First-principles data

Compound	Space group	System	Functional	Remark	Result
PbBiO2Cl	#11	bismuth-site germanium, substituted fraction x = 1/8	r2SCAN meta-GGA	-	net spin magnetization integrated over the cell 1 μB; largest atomic spin magnetic moment 0.186 μB
K2MnCl4Br2	#139	manganese-site indium, substituted fraction x = 1/4	OFR2	doubtful: the moment doesn't fit the electron count, so bands are partly filled on this k-mesh	net spin magnetization integrated over the cell 9.33 μB; largest atomic spin magnetic moment 2.937 μB
KAg3ZrSe4	#215	silver-site cadmium, with 8.33% cadmium	DFT-LDA	doubtful	net spin magnetization integrated over the cell 0.026 μB; largest atomic spin magnetic moment 0.003 μB
InN	-	neutral indium vacancy, 36-atom host supercell	HSEsol	-	net spin magnetization integrated over the cell 3 μB; largest atomic spin magnetic moment 0.549 μB
Pd7Ni	#225	neutral palladium vacancy (next to 12 Pd), 32-atom host supercell	GGA-PBEsol	doubtful	net spin magnetization integrated over the cell 9.839 μB
Cd2Zn5Te7	#160	cadmium-site antimony (site 1 of 2), substituted fraction x = 1/6	r2SCAN meta-GGA	doubtful: the moment doesn't fit the electron count, so bands are partly filled on this k-mesh	net spin magnetization integrated over the cell 0.556 μB; largest atomic spin magnetic moment 0.193 μB
BaCoSe2O8	#148	oxygen-site sulfur (4-fold site), substituted fraction x = 1/24	GGA-PBEsol	-	net spin magnetization integrated over the cell 9 μB; largest atomic spin magnetic moment 2.528 μB
ordered ZnS0.4Se0.6	#8	zinc-site gallium (site 3 of 3), substituted fraction x = 1/15	DFT-LDA	doubtful: the moment doesn't fit the electron count, so bands are partly filled on this k-mesh	net spin magnetization integrated over the cell 0.555 μB; largest atomic spin magnetic moment 0.194 μB
rock-salt PbSe	Fm-3m	Ta substituting for Pb, 1 in 16	GGA-PBEsol	doubtful: the moment doesn't fit the electron count, so bands are partly filled on this k-mesh	net spin magnetization integrated over the cell 1.222 μB; largest atomic spin magnetic moment 0.681 μB
monoclinic Gd2O3	-	gadolinium-site scandium (site 1 of 3), with 16.7% scandium	GGA-PBEsol	-	net spin magnetization integrated over the cell 35 μB; largest atomic spin magnetic moment 6.850 μB
plumboselite (Pb3SeO5)	-	selenium-site indium, substituted fraction x = 1/4	optB88-vdW	-	net spin magnetization integrated over the cell 0.999 μB; largest atomic spin magnetic moment 0.236 μB
alpha-Si3N4	-	silicon-site indium (site 2 of 2), substituted fraction x = 1/12	r2SCAN meta-GGA	-	net spin magnetization integrated over the cell 1 μB; largest atomic spin magnetic moment 0.219 μB